The removal of one surface atom as SiF2(g) on Si(100) slab with F surface coverage of 10.2 atoms per square nanometre, built from the bare p(2×2) surface with buckled dimers (1.18 nm² cell) was studied in RPBE//r2SCAN+rVV10 (remark: not checked against measurements; a rebuilt layer, which a real surface needn't reach; an upper bound), where its removal energy (at the easiest site found, with any ligands taken from the surface) equals 1.79 eV.
Within rev-vdW-DF2//r2SCAN+rVV10, the removal of one surface atom as AlF(g) on initially bare Al(111), after adsorbing 21.8 F per nm² (0.83 nm² cell) (remark: not checked against measurements; a rebuilt layer, which a real surface needn't reach; an upper bound) is found to have a removal energy (at the easiest site found, with any ligands taken from the surface) of 2.92 eV.
Within HSE06//r2SCAN+rVV10, the removal of one surface atom as InF3(g) on OH-terminated amorphous InGaZnO4 (restructured, HF uptake of 5.2 molecules nm⁻²) (1.16 nm² cell) (remark: not checked against measurements; a rebuilt layer, which a real surface needn't reach; an upper bound; one patch of a glass that a learned potential made) is found to have a removal energy (at the easiest site found, with any ligands taken from the surface) of 3.75 eV.
The removal of one surface atom as HfF4(g) on 5.7 HF/nm² adsorbed on hydroxylated monoclinic HfO2(001) with an initial bridging-OH coverage of 7.6 nm⁻² (1.05 nm² cell) was studied in r2SCAN+rVV10 (remark: not checked against measurements; a rebuilt layer, which a real surface needn't reach; an upper bound), where its removal energy (at the easiest site found, with any ligands taken from the surface) equals 7.56 eV.
The removal of one surface atom as Ge(g) on Ge(100) slab with O surface coverage of 0.8 atoms per square nanometre, built from the bare p(2×2) surface with buckled dimers (1.28 nm² cell) was studied in rev-vdW-DF2//r2SCAN+rVV10 (remark: not checked against measurements; a rebuilt layer, which a real surface needn't reach; an upper bound), where its removal energy (at the easiest site found, with any ligands taken from the surface) equals 3.87 eV.
The removal of one surface atom as InCl(g) on InP (110) surface, bare before adsorption, with 16.3 × 10¹⁴ Cl atoms/cm² adsorbed (1.47 nm² cell) was studied in r2SCAN+rVV10 (remark: not checked against measurements; a rebuilt layer, which a real surface needn't reach; an upper bound), where its removal energy (at the easiest site found, with any ligands taken from the surface) equals 2.80 eV.
Within RPBE//r2SCAN+rVV10, the removal of one surface atom as NH3(g) on initially bare TiN(100), after adsorbing 8.4 H per nm² (0.71 nm² cell) (remark: not checked against measurements; a rebuilt layer, which a real surface needn't reach; an upper bound) is found to have a removal energy (at the easiest site found, with any ligands taken from the surface) of 0.87 eV.
Within HSE06//r2SCAN+rVV10, the removal of one surface atom as InF3(g) on initially bare bixbyite In2O3(111) surface at an adsorbed HF coverage of 10.1 nm⁻² (1.78 nm² cell) (remark: not checked against measurements; a rebuilt layer, which a real surface needn't reach; an upper bound) is found to have a removal energy (at the easiest site found, with any ligands taken from the surface) of 3.01 eV.
Within r2SCAN+rVV10, the removal of one surface atom as W(g) on initially unpassivated tungsten (110) surface with hydrogen adsorbed to an areal density of 4.7 atoms/nm² (0.85 nm² cell) (remark: not checked against measurements; an upper bound) is found to have a removal energy (at the easiest site found, with any ligands taken from the surface) of 9.99 eV.
The removal of one surface atom as CuCl2(g) on initially unpassivated copper (100) surface with chlorine adsorbed to an areal density of 15.8 atoms/nm² (1.01 nm² cell) was studied in r2SCAN+rVV10 (remark: not checked against measurements; a rebuilt layer, which a real surface needn't reach; an upper bound), where its removal energy (at the easiest site found, with any ligands taken from the surface) equals 2.20 eV.
Within r2SCAN+rVV10, the removal of one surface atom as H2O(g) on HF/hydroxylated Y2O3(111) (bixbyite, 1.0 HF per nm² adsorbed on a surface with 3.1 bridging OH per nm²) (1.94 nm² cell) (remark: not checked against measurements; an upper bound) is found to have a removal energy (at the easiest site found, with any ligands taken from the surface) of 1.73 eV.
The removal of one surface atom as Ni(g) on initially bare Ni(100), after adsorbing 16.7 H per nm² (0.96 nm² cell) was studied in r2SCAN+rVV10 (remark: not checked against measurements; an upper bound), where its removal energy (at the easiest site found, with any ligands taken from the surface) equals 5.48 eV.